HSE06+D3 predicts that a sheet of HfSnPtSe6 [Cm] (1 layer) has an electron affinity of 4.59 eV.